Computed values

| compound | space group | system | functional | remark | result |
|---|---|---|---|---|---|
| Zn cluster of 4 atoms on the hydroxylated α-Al2O3(0001) surface, with 15.3 bridging OH per nm² | - | no chemical reaction with the support | r2SCAN+rVV10 | this method missed its lab check; the flat form isn't level | E(heaped or upright) − E(flat-lying) -0.60 eV |
| O vacancy in the interfacial region between Al2O3 and the Ga-terminated GaAs(001) substrate | - | 1.3 Å into the amorphous Al2O3 from interface 2, the lower cation-terminated (001) face of GaAs against Al2O3, at a site bonded to 2 Al + 1 Ga | hybrid DFT (HSE06) | one site in one model | total spin magnetization in charge state +1 1 μ_B; closest Al···Ga approach across the vacancy at charge state +1 3.22 Å; Hirshfeld spin moment of the Ga atom carrying the most spin, charge state +1 0.48 μ_B |
| amorphous Ga-Zn oxide (Ga:Zn = 1:1) | - | Zn atom (bonded to 4 O; 3.32 Å from the defect) at interstitial H (charge -1; as H on metal; nearest metals Zn at 1.6 Å, Zn at 1.8 Å, Ga at 3.1 Å, Ga at 3.1 Å and Zn at 3.3 Å) | LAK on r2SCAN geometries | such values missed their lab check; a learned potential made the glass; usually not the lowest form at this charge | C_Q (e²qQ/h) of ⁶⁷Zn -21.7 MHz |
| the gas-phase abstraction Zn(C2H5)2 + CH3 → Zn(C2H4)(C2H5) + CH4 | - | - | ωB97M-V//ωB97X-D3(BJ) | - | enthalpy of reaction at 298 K -49.9 kJ/mol; Gibbs free energy of reaction at 100 °C and 1 bar -47.5 kJ/mol; Gibbs free energy of reaction at 200 °C and 1 bar -46.8 kJ/mol; Gibbs free energy of reaction at 300 °C and 1 bar -46.1 kJ/mol; Gibbs free energy of reaction at 400 °C and 1 bar -45.4 kJ/mol |
| loss of C2H4 from NbCl5(C2H4) to give NbCl5 in the gas phase | - | - | ωB97M-V//ωB97X-D3(BJ) | not checked against measurements | bond dissociation energy at 0 K 0.26 eV |
| F-terminated m-ZrO2(-111) (18.0 F nm⁻²) | - | ligand transfer F* + SiBr4 → Br* + SiFBr3, which hands Br to a top Zr atom (originally bonded to 5 F and 3 O), cell area 1.33 nm² | rev-vdW-DF2//r2SCAN+rVV10 | not checked against measurements; the product has a lower form; the starting site has a lower form; the surface is metastable, as it has a lower form | ΔEr from isolated reactants to desorbed products 0.70 eV; energy change on desorption of the gaseous product 0.64 eV |
| V_O defect in the interface region of Al2O3 on Al0.25Ga0.75N(0001) | - | z = 0.8 Å into the a-Al2O3 from interface 1, Al0.25Ga0.75N Ga face (0001) against amorphous Al2O3, coordinated by 2 Al and 1 Ga | hybrid DFT (HSE06) | one site in one model; a metastable level; this method missed its lab check | E(+1/0) − EV, with EV of Al0.25Ga0.75N 2.04 eV; energy from the +1/0 defect transition level up to the Al0.25Ga0.75N CBM 1.67 eV; Fermi level above the amorphous Al2O3 VBM at which charge states +1 and 0 have equal formation energy 2.34 eV; (+1/0) charge transition level below the CBM of amorphous Al2O3 3.10 eV |
| AlI3 adsorbed on (110)-oriented, Al/Co-terminated CoAl after predeposition of 14.3 Al atoms per nm² | - | A = 0.91 nm² | r2SCAN+rVV10//rev-vdW-DF2 | the same calculation in rev-vdW-DF2 missed its lab check on clean surfaces; the slab's lower magnetic state isn't used | Ead (negative = bound) -2.74 eV |
| protonolysis reaction Mo(CH3O)F5(g) + CH3OH(g) → Mo(CH3O)2F4(g) + HF(g) | - | - | ωB97X-D3(BJ) | - | R_Mo–F (reacting bond in reactant 1) 1.83 Å; Mayer bond order in reactant 1 of the Mo–F bond involved in the reaction 0.94; net charge on the Mo atom in reactant 1 by Hirshfeld partitioning 1.09 e; reacting H-O bond distance in reactant 2 0.96 Å; Mayer's bond order for the reacting hydrogen-oxygen bond in the second-listed reactant 0.98 |
| amorphous InGaZnO4 with a low mass density of 5.24 g cm⁻³ | - | O atom (neighbours Ga at 1.83 Å (which has 4 O), In at 1.99 Å (4 O), Zn at 2.04 Å (4 O); 2.85 Å from the defect) at an O vacancy (charge 0; the missing O was bonded to 2 In and 1 Zn; nearest metals In at 1.8 Å, Zn at 2.1 Å, In at 2.5 Å, Ga at 3.1 Å and Ga at 3.6 Å), broadening = 1 eV, energy calibrated to expt. ZnO peak | r2SCAN with a full core hole | not checked against measurements; a learned potential made the glass | cross section at the 1st of 4 maxima in the O K-edge NEXAFS spectrum 0.43 Mb; X-ray absorption cross-section σ at the 2nd of 4 O K-edge peaks 1.03 Mb; absolute height of the 3rd of 4 oxygen K-edge absorption peaks 0.61 Mb; oxygen K-edge X-ray absorption cross section at peak 4 of 4 0.59 Mb |
| zinc-blende CdTe | F-43m | Te(i) center, charge 0, atom: Cd with 5 Te at 2.80 to 3.56 Å, 2.9 Å from the defect | r2SCAN ΔSCF | such values missed their lab check, which had only other elements | ΔBE(Cd 3d) vs. defect-free bulk -0.09 eV; Cd 3d initial-state CLS vs. defect-free bulk -0.07 eV; final-state relaxation contribution to the Cd 3d BE shift from the perfect-lattice value -0.02 eV |
| dissociation of adsorbed CH3CH2I into adsorbed CH2CH2I and H on PF3-precovered Rh(111) (3.0 PF3 per nm²) | - | A = 1.01 nm² | RPBE//rev-vdW-DF2 | an adsorbed state may be short-lived; further bonds break past the saddle | Ea,rev (from separately adsorbed products) 0.41 eV |